First-principles data

Compound	Symmetry	Case	Method	Energy of the lowest unoccupied d state above the CBM (G0W0 from r2SCAN) [eV]
ilmenite CoMnO₃	-	start: r²SCAN	spin-polarised G0W0@r²SCAN	0.00
MnHf(BO₃)₂	R3̄	start: r²SCAN	spin-polarised G0W0@r²SCAN	0.00
wurtzite MnO	-	start: r²SCAN	spin-polarised G0W0@r²SCAN	3.07
tavorite-type LiFe(SO₄)F	-	start: r²SCAN	spin-polarised G0W0@r²SCAN	0.00